Calculated properties

Q: What does HSE give for a vacant Si site in 4H-SiC (P6$_3$mc) (4H polytype, charge -2, spin 1, on the quasi-cubic site of Si, about Cs symmetry, nucleus: Si with 4 C at 1.82 to 1.90 Å, 4.89 Å from the atom with the most spin, mean of 2 alike) (remark: not fully relaxed; the isotropic part lacks core polarization)?
A: The Fermi-contact hyperfine coupling a for silicon-29 is 11.2 MHz and the anisotropic ²⁹Si hyperfine constant b (A∥ = a + 2b) is -0.28 MHz.

Q: What does LAK on r2SCAN geometries give for an O atom (bonded to 2 In and 1 Zn; 2.39 Å from the defect) at interstitial H (charge +1; as a hydroxyl; nearest metals Zn at 2.5 Å, Zn at 2.6 Å, In at 2.7 Å, In at 3.0 Å and Zn at 3.3 Å) in amorphous mixed oxide of indium, gallium and zinc in the atomic proportions 5:1:6 (remark: such values missed their lab check; a learned potential made the glass)?
A: The ¹⁷O QCC (C_Q) is 3.92 MHz.

Task: estimate the rev-vdW-DF2//r2SCAN+rVV10 result for the reaction O-H* + SiH2I2 → O-SiH2I* + HI (first ligand exchange) on hydroxylated (0001) surface of α-Al$_2$O$_3$ with a bridging OH density of 15.3 nm⁻² (1.37 nm² simulation cell) (remark: not checked against measurements).
Answer: precursor-state adsorption energy before reaction (negative = bound) -0.64 eV, reaction energy ΔE, separated reactants → separated products -0.27 eV and E(separated products, best site found) − E(separated reactants) -0.50 eV

Q: What does r2SCAN+rVV10 give for the reaction Si-O + HF → Si-F + H-O of one molecule with one Si-O bond in densified amorphous SiO$_2$ network (single 1.65 Å bond picked for low TS energy, attacked Si 4-fold coordinated by O, leaving O 2-fold coordinated by Si, bond angle at that O 124°) (remark: the glass is a bond-switching model)?
A: The calculated zone-center band gap of the bare supercell before adding the molecule is 6.13 eV, the calculated band gap E$_g$ of the simulation cell (Γ point, pre-reactive complex) is 5.87 eV, the calculated E$_g$(Γ) at the transition state is 6.15 eV and the calculated E$_g$ (supercell, Γ, product state) is 5.98 eV.

Q: What does HSE06-D3(BJ)//r2SCAN+rVV10 give for the reaction Ru(dmbd)(CO)3 → Ru(dmbd)(CO)2* + CO (neutral ligand's displacement; dmbd = 2,3-dimethylbutadiene) on β-Si$_3$N$_4$(0001), surface coverage 6.0 NH$_2$ nm⁻² and 6.0 NH nm⁻² (1.50 nm² simulation cell) (remark: not checked against measurements)?
A: The E$_a$ from the adsorbed state is 1.66 eV, the E$_{TS}$ relative to separated reactants is 1.04 eV, the reverse barrier height with respect to an intermediate is 1.08 eV and the overall kinetic barrier for reaction and desorption (largest cumulative climb between any state and a later one) is 1.66 eV.

Q: What does r2SCAN with semicore states give for a Ga atom (bonded to 4 O at 1.82 to 1.88 Å) (the lower in coupling of 2 such) in amorphous mixed oxide of indium, gallium and zinc in the atomic proportions 2:2:1 (sample 8, generated by quenching, no defect introduced) (remark: such values missed their lab check; a learned potential made the glass)?
A: The C_Q(⁷¹Ga) is 14.7 MHz.

Q: What does ωB97X-D3(BJ) give for gaseous TaCl(NMe2)⁻ (triplet, anion of: chloro(dimethylamido)tantalum) (remark: a ground state's spin is unsure)?
A: The d(Ta–Cl) is 2.382 angstrom, the d(Ta–N) is 2.022 angstrom and the θ(Cl–Ta–N) is 159 deg.

Task: estimate the CCSD(T)//ωB97X-D3(BJ) result for the gas-phase dissociative ionization e⁻ + SiHFCl2 → SiHCl2⁺ + F + 2 e⁻ (remark: not checked against measurements).
Answer: thermodynamic energy threshold E$_{thr}$ at 0 K 14.47 eV

Q: What does scalar-relativistic r2SCAN give for an isolated pair of neutral N and Ba atoms (lowest electronic state found, classical scattering by the repulsive part of the potential, by centre-of-mass energy) (remark: not checked against measurements)?
A: The elastic momentum-transfer cross section Q$_m$ at 100 eV is 3.06 Å², the elastic momentum-transfer cross section Q$_m$ at 300 eV is 1.83 Å², the elastic momentum-transfer cross section Q$_m$ at 1000 eV is 0.872 Å² and the elastic momentum-transfer cross section Q$_m$ at 3000 eV is 0.392 Å².

Q: What does LDA give for wurtzite GaN alloyed with Sc at 12.5% of the cation sites (0 GPa, one Ga$_{42}$Sc$_6$N$_{48}$ quasirandom supercell, lowest of the unconstrained ferroelectric switching paths found, 48 formula units) (remark: not checked against measurements)?
A: The ΔE$_{sw}$ (switching barrier) is 106.6 meV per formula unit.

Q: What does r²SCAN give for wurtzite-structure GaN containing 8.33 at.% magnesium and 8.33 at.% silicon relative to total cations (single-domain (0001) epitaxial film, -2% biaxial strain, alloy modeled by one Ga$_{40}$Mg$_4$Si$_4$N$_{48}$ SQS) (remark: the same calculation in r2SCAN+rVV10 missed its lab check)?
A: The effective piezoelectric coefficient d$_{33}$,f of a clamped film along the film normal is 1.20 pm/V.

Q: What does r2SCAN+rVV10//rev-vdW-DF2 give for the elementary step cyclo-CH(SiH$_2$)CHCHCHCH* → (Cp)* + SiH$_2$* on the Si termination of MnP-type RhSi(011) (lattice parameters b < a < c) (remark: not checked against measurements)?
A: The surface reaction energy ΔE, each adsorbate in its own cell is 0.71 eV.

Q: What does HSE give for P on S's site in 1T-HfS2 (P-3m1) (remark: this charge state isn't settled)?
A: The P–S nearest-neighbour bond length for charge +3 is 2.13 angstrom, the P off-site displacement, q = +3 is 1.69 angstrom, the P–Hf nearest-neighbour bond length for charge 0 is 2.58 angstrom, the P off-site displacement, q = 0 is 0.05 angstrom, the P–Hf nearest-neighbour bond length for charge -1 is 2.50 angstrom and the P off-site displacement, q = -1 is 0.11 angstrom.

Task: estimate the r2SCAN on r2SCAN+rVV10 geometries result for reacted atomic O (turned into OH (with H from the slab, on Ru)) on Ru(0001), with a full layer of H in fcc hollows (coverage 0.99 per nm²) (remark: other products may be lower).
Answer: electron work function (EWF) with adsorbate 4.53 eV

Task: estimate the HISS result for interstitial H near the interface of pseudomorphic Si0.5Ge0.5 on Si(001) (1.4 Å into the Si from interface 1, bonded to 2 Si at charge +1, bonded to 1 Si at charge -1) (remark: one site in one model; a metastable level in HSE06; the same calculation in HSE06 missed its lab check).
Answer: thermodynamic charge-state transition energy (+1/0) from the valence band top of Si$_{0.5}$Ge$_{0.5}$ 0.68 eV and thermodynamic charge-state transition energy (0/-1) from the valence band top of Si$_{0.5}$Ge$_{0.5}$ 0.21 eV

Task: estimate the r²SCAN result for ZrO$_2$:Si (Pca2₁, Si on 6.25% of cation sites) (epitaxially strained to the (001) plane of the polar phase at +2% biaxial strain, in its own lowest-energy orientation, single Zr$_{30}$Si$_2$O$_{64}$ SQS) (remark: not checked against measurements; the best-oriented polar phase is strongly distorted).
Answer: ΔE relative to the m-phase film 56.1 meV per formula unit

Task: estimate the rev-vdW-DF2 result for cyclo[CH(SiI3)CHCHCHCH] adsorbed on Ni/Si-terminated NiSi(010) (axes b < a < c).
Answer: shortest interfacial I–Ni bond, adsorbate I to surface Ni 2.72 angstrom, shortest interfacial C–Ni bond, adsorbate C to surface Ni 2.18 angstrom, shortest interfacial C–Si bond, adsorbate C to surface Si 1.92 angstrom, longest I-Si bond length in the adsorbate 2.55 angstrom, Si–C bond length in the adsorbate 1.89 angstrom and longest intra-adsorbate C-C bond length 1.56 angstrom

Q: What does r2SCAN+rVV10 give for the reaction Si-O + HF → Si-F + H-O of one molecule with one Si-O bond in SiOₓ (amorphous, x = 1.75, cell formula Si$_{40}$O$_{70}$) (at one 1.63 Å bond picked as typical, with the attacked Si bonded to 3 O and 1 Si, and the leaving O to 2 Si at an angle of 147° to the bond, with the molecule beside it, before it reacts) (remark: the glass is a bond-switching model)?
A: The distance of the departing oxygen atom from the attacked silicon atom is 1.63 angstrom, the distance between the attacked Si and the F of the molecule is 3.09 angstrom, the separation between the incoming molecule's F and the transferred H is 0.96 angstrom and the d(O_leaving–H_transferred) is 3.84 angstrom.

Q: What does r²SCAN give for the Σ13 (431)[-111] symmetric tilt grain boundary in rock-salt TiN (remark: not checked against measurements)?
A: The ideal work of separation referenced to relaxed pristine surfaces is 3.39 J/m2 and the work of separation of the perfect crystal along the grain boundary planes is 5.87 J/m2.

Task: estimate the LDA + Kubo-Greenwood on PBEsol geometries result for randomly distributed Si_Ir substitutional defects in Ir (Fm$\bar{3}$m) (mean over directions with stationary atoms, 12.0 defects for every 100 sites of the host lattice) (remark: not checked against measurements).
Answer: electrical resistivity in the T → 0 limit 56.5 μΩ cm and residual electrical resistivity normalized by defect concentration 4.7 μΩ cm per % of sites

Q: What does PBEsol on r2SCAN geometries give for vacancy-assisted Ga migration in NiAl (Pm$\bar{3}$m) (replacing nickel, paired with a vacancy on the Ni sublattice, rich limits from elemental solids or vacancy formation energy falling to zero, secondary compounds ignored) (remark: the same calculation in r2SCAN missed its lab check; an upper bound; diffusion in real samples may be far faster)?
A: The Ni-rich activation energy for diffusion via equilibrium vacancies is 3.76 eV and the Al-rich activation energy for diffusion via equilibrium vacancies is 2.64 eV.

Task: estimate the r²SCAN result for interfacial Nb in the Mo(110)/SiO$_2$(0001) coincidence interface (crystalline SiO$_2$, α-quartz structure, O-terminated) (preferred site, area per solute 1.19 nm², surface cell ratio 17:6, relative rotation 4.7°, residual SiO$_2$ strain -0.9% / -4.3%) (remark: an idealized interface, with no sites tried inside the SiO2; the partner has distorted).
Answer: distance from the Nb solute to the nearest O atom 2.23 angstrom, distance from the Nb solute to the nearest Mo atom 2.70 angstrom, distance from the Nb solute to the nearest Si atom 2.90 angstrom, Nb solute charge from Bader analysis 1.15 e and site volume of the Nb solute from Voronoi tessellation 14.6 Å^3

Q: What does RPBE give for molybdenum at the coincidence interface joining Ru(0001) to bcc Ta(110) (one solute per 0.76 nm² of interface, lattice-matched at 6:5 surface cells with a 19.5° twist, mismatch strain of 0.2% and -1.8% taken up by Ta) (remark: not checked against measurements; an idealized interface, with no sites tried inside the Ta)?
A: The min E$_{seg}$ vs. substitutional solute in bulk Ru (E$_{seg}$ < 0: segregation favored) is -0.10 eV.

Q: What does ωB97M-V/C-PCM//B3LYP-D4 give for the aqueous cleavage of the Si-N bond of SiH2(NH2)-NHSiH3 (a cluster model of hydrogen-rich nitride or polysilazane) by HF with H3O⁺ (3 further explicit waters, etchant at 1 mol/L, its parts already together, associative path) (remark: this method missed its lab check)?
A: The Gibbs free energy of the reactant complex relative to the separated reactants at 25 °C is -30.6 kJ/mol, the Gibbs free energy of the first intermediate (adduct) relative to the separated reactants at 25 °C is -36.1 kJ/mol, the TS2 free energy vs. free reactants (4 H transfers, 25 °C) is -15.5 kJ/mol, the Gibbs free energy change from the separated reactants to the second intermediate, an adduct, at 25 °C is -69.1 kJ/mol, the ΔG(25 °C) for separated reactants → TS3 (H transfer accompanying Si–F formation) is -46.0 kJ/mol and the G(INT3, adduct) − G(separated reactants) at 25 °C is -76.5 kJ/mol.

Task: estimate the rev-vdW-DF2 result for the surface reaction Al(C$_2$H$_5$)I$_2$_ads → Al(C$_2$H$_5$)I_ads + I_ads on Al$_3$Sc(111), Al/Sc termination.
Answer: d(Al–I) at the transition state for the bond being cleaved 3.00 angstrom, imaginary frequency of the transition state (magnitude, rigid slab) 17 cm-1, Bader charge on the adsorbate in the transition state (net) -0.77 e and E$_{ZPE}$(TS) − E$_{ZPE}$(IS) 0.00 eV

Task: estimate the ωB97M-V without VV10//ωB97X-D3(BJ) result for gaseous GeO2 (name: germanium dioxide) (remark: not checked against measurements).
Answer: electronic contribution to the mean static polarizability 4.85 Å^3

Q: What does r2SCAN+rVV10 on r2SCAN geometries give for an interstitial K atom in amorphous hydrogenated silicon carbonitride, a-SiCN:H, containing 21 at.% H (Fermi energy at midgap) (remark: not checked against measurements; the glass is a bond-switching model; the guest binds to a flaw of the glass in some cells)?
A: The minimum-energy charge state q is 1 e.

Q: What does HSE06 on r2SCAN+rVV10 geometries give for (Ca, Si)-codoped AlN in the rocksalt structure (4.17% and 4.17% of cation sites, respectively) (unstressed, disorder represented by a single Al$_{44}$Ca$_2$Si$_2$N$_{48}$ quasirandom cell) (remark: this method missed its lab check)?
A: The calculated E$_g$ (counting any defect levels) is 5.13 eV.

Task: estimate the rev-vdW-DF2 result for splitting of chemisorbed or physisorbed CH$_2$CH into CH$_2$* + CH* on aluminum-terminated θ-CuAl$_2$(001) (remark: this method missed its lab check).
Answer: activation barrier relative to the adsorbed reactant 1.60 eV

Q: What does LAK on r2SCAN geometries give for an O atom (neighbours Ga at 1.83 Å (which has 4 O), Zn at 1.97 Å (5 O), Ga at 2.00 Å (4 O); 2.43 Å from the defect) at interstitial H (charge -1; as H on metal; nearest metals Ga at 1.6 Å, Ga at 2.6 Å, In at 2.7 Å, Zn at 2.9 Å and Ga at 3.0 Å) in amorphous InGaZnO4 (remark: such values missed their lab check; a learned potential made the glass; usually not the lowest form at this charge)?
A: The ¹⁷O QCC (C_Q) is 4.72 MHz and the η (EFG) is 0.62.

Q: What does LAK on r2SCAN geometries give for an O atom (neighbours Ga at 1.85 Å (which has 4 O), Ga at 1.87 Å (4 O), Ga at 1.91 Å (4 O); 2.35 Å from the defect) at an O vacancy (charge +2; the missing O was bonded to 4 Ga; nearest metals Ga at 2.1 Å, Ga at 2.1 Å, Ga at 2.1 Å, Ga at 2.2 Å and Ga at 3.3 Å) in amorphous In-Ga oxide (In:Ga = 1:2) (remark: such values missed their lab check; a learned potential made the glass)?
A: The ¹⁷O QCC (C_Q) is 6.28 MHz and the η (EFG) is 0.40.

Task: estimate the transition-state theory on rev-vdW-DF2//r2SCAN+rVV10 result for the reaction C4H12NOSi* + H2 → C4H13NOSi + H* at a full inhibitor layer of bis(dimethylamino)dimethylsilane (bound by SiMe2(NMe2)2 + H* → SiC4H12N* + C2H7N; 2.3 per nm²) on hydroxylated monoclinic ZrO2(-111), with 4.5 bridging OH per nm² (1.33 nm² cell, gas at 10 Pa) (remark: r2SCAN+rVV10 missed its lab check on layers' densities and losses; other bonds change too; with estimated vibrations).
Answer: E$_a$,des of the gaseous product at 250 °C (Arrhenius) 0.98 eV and decadic logarithm of the rate constant for release of the gaseous product from the surface in s⁻¹ at 250 °C 11.8